Computed values

We ran r2SCAN-D4//ωB97X-D3(BJ) on the gas-phase dissociation GeMe2(OMe)2 → GeMe2(OMe) + OCH3 (remark: not checked against measurements) and found that its bond dissociation energy at 0 K is 3.76 eV.

We ran PBE0-D3(BJ)//ωB97X-D3(BJ) on the gas-phase dissociation Si(allyl)(OMe)3 → Si(OMe)3 + allyl (remark: not checked against measurements) and found that its bond dissociation energy at 0 K is 3.25 eV.

When the gas-phase dissociation SiH(NEt2) → SiH + NEt2 is calculated with r2SCAN-D4//ωB97X-D3(BJ) (remark: not checked against measurements), the bond dissociation energy at 0 K is 3.80 eV.

When the gas-phase dissociation ReO3H → ReO2H + O is calculated with CCSD(T)//ωB97X-D3(BJ) (remark: not checked against measurements; some of this molecule's thresholds have a large triples correction; a ground state's spin is unsure), the bond dissociation energy at 0 K is 6.72 eV.

When Ga(O2CH) → Ga + O2CH (gas phase) is calculated with PBE0-D3(BJ)//ωB97X-D3(BJ) (remark: not checked against measurements), the bond dissociation energy at 0 K is 4.61 eV.

We ran PBE0-D3(BJ)//ωB97X-D3(BJ) on the gas-phase dissociation InMe(nPr) → InMe + nPr (remark: not checked against measurements) and found that its bond dissociation energy at 0 K is 0.92 eV.

When the gas-phase dissociation TaO → Ta + O is calculated with B2GP-PLYP-D3(BJ)//ωB97X-D3(BJ) (remark: not checked against measurements; includes a large, rough spin-orbit shift; an atom's spin-orbit lowering may be too small), the bond dissociation energy at 0 K is 8.05 eV.

When the gas-phase dissociation RuCl2(CO) → RuCl2 + CO is calculated with r2SCAN-D4//ωB97X-D3(BJ) (remark: not checked against measurements), the bond dissociation energy at 0 K is 1.70 eV.